orthorhombic In2Mo3O12 was studied in r2SCAN meta-GGA, where its formation energy per atom equals -2.04 eV atom⁻¹.
Within r²SCAN+rVV10, CsRh2P2 in I4/mmm is found to have a formation energy per atom of -0.86 eV atom⁻¹.
TlLaTe2 in R-3m was studied in r²SCAN+rVV10, where its formation energy per atom equals -1.32 eV atom⁻¹.
orthorhombic YbAuZn in Pnma, orthorhombic was studied in r2SCAN meta-GGA, where its formation energy per atom equals -0.72 eV atom⁻¹.
Within r2SCAN meta-GGA, orthorhombic Ac2Pt in Pnma, orthorhombic is found to have a formation energy per atom of -0.82 eV atom⁻¹.
tetragonal LaNiSi in P4/nmm, tetragonal was studied in r²SCAN+rVV10, where its formation energy per atom equals -0.73 eV atom⁻¹.
Within DFT (PBE), BaOs2SiP in I4mm is found to have a formation energy per atom of -0.53 eV atom⁻¹.
Zr2GeSb3 in Pmc21 was studied in r2SCAN meta-GGA, where its formation energy per atom equals -0.65 eV atom⁻¹.
Within r²SCAN+rVV10, InO(NO3) in Pcca is found to have a formation energy per atom of -0.88 eV atom⁻¹.
Within r2SCAN meta-GGA, monoclinic NaScB2O5 in P2_1/c, monoclinic is found to have a formation energy per atom of -2.92 eV atom⁻¹.
Within DFT (PBE), rhombohedral CsTh3As4 in R-3m, rhombohedral is found to have a formation energy per atom of -1.16 eV atom⁻¹.
Within r²SCAN+rVV10, rhombohedral PbMgF6 in R-3, rhombohedral is found to have a formation energy per atom of -2.79 eV atom⁻¹.
Within r2SCAN meta-GGA, BaRu2Sb2 in I4/mmm (no spin) is found to have a formation energy per atom of -0.53 eV atom⁻¹.
Within r²SCAN+D4, ThTeF2 in I-4m2 is found to have a formation energy per atom of -3.27 eV atom⁻¹.
Within r2SCAN meta-GGA, rhombohedral WReB6 in R3m, rhombohedral is found to have a formation energy per atom of -0.19 eV atom⁻¹.
Within r²SCAN+rVV10, monoclinic Li3TaO4 in P2/c, monoclinic is found to have a formation energy per atom of -2.74 eV atom⁻¹.
Within r2SCAN meta-GGA, orthorhombic La2(CN2)NCl in Cmmm, orthorhombic is found to have a formation energy per atom of -1.60 eV atom⁻¹.
Within r²SCAN+rVV10, cubic NaBaH3 in Pm-3m, cubic is found to have a formation energy per atom of -0.49 eV atom⁻¹.
orthorhombic AgSb3P12 in Pnma, orthorhombic was studied in r2SCAN meta-GGA, where its formation energy per atom equals 0.01 eV atom⁻¹.
Within r2SCAN meta-GGA, monoclinic ThSn(PO4)2 in P2_1, monoclinic (spin-paired calculation) is found to have a formation energy per atom of -2.74 eV atom⁻¹.
HfTa4C5 in I4/m was studied in r2SCAN meta-GGA, where its formation energy per atom equals -0.78 eV atom⁻¹.
hexagonal ZnIn2Ga2O7 in P-6m2, hexagonal was studied in r2SCAN meta-GGA, where its formation energy per atom equals -1.92 eV atom⁻¹.
Within r2SCAN meta-GGA, double perovskite Ca3WO6 is found to have a formation energy per atom of -3.06 eV atom⁻¹. Experiment gives it a formation enthalpy of -2930.5 kJ/mol (298 K).
cubic La3InBr3 in Pm-3m, cubic was studied in r²SCAN+rVV10, where its formation energy per atom equals -1.54 eV atom⁻¹.
Within r2SCAN meta-GGA, triclinic Ni5Al4Si6H in P1, triclinic (spin-paired calculation) is found to have a formation energy per atom of -0.43 eV atom⁻¹.
Within r2SCAN meta-GGA, Ba2BiNiO6 in Fm-3m is found to have a formation energy per atom of -1.87 eV atom⁻¹.
Cd2ZnCl6 in P-31m was studied in r²SCAN+D4, where its formation energy per atom equals -1.35 eV atom⁻¹.
hexagonal ThRu3Si2 in P6/mmm, hexagonal was studied in r²SCAN+rVV10, where its formation energy per atom equals -0.77 eV atom⁻¹.
Within r2SCAN meta-GGA, orthorhombic RbBaF3 in Pnma, orthorhombic is found to have a formation energy per atom of -3.58 eV atom⁻¹.
Within r²SCAN+rVV10, hexagonal RbLuSe2 in P6_3/mmc, hexagonal is found to have a formation energy per atom of -1.97 eV atom⁻¹.
Within r²SCAN+rVV10, orthorhombic BaLuInTe4 in Pmc2_1, orthorhombic is found to have a formation energy per atom of -1.30 eV atom⁻¹.
cubic Pt4H in Pm-3m, cubic was studied in r²SCAN+rVV10, where its formation energy per atom equals 0.14 eV atom⁻¹.